DFT results

Q: What does DFT (PBEsol) give for a Zr2InN(11-20) slab [R-3m] (film thickness 4.9 Å)?
A: The work function is 3.53 eV.

Q: What does hybrid DFT (HSE06) give for the (100) surface of EuGa4 [I4/mmm] (6.5 Å film)?
A: The work function is 4.08 eV.

Q: What does r2SCAN+rVV10 give for a Zr2Al3(100) slab [Fdd2] (film thickness 11.9 Å)?
A: The work function is 3.90 eV.

Task: estimate the DFT (r2SCAN) result for the (10-10) surface of Hf2NbC3 [P-3m1] (8.4 Å film).
Answer: work function 3.74 eV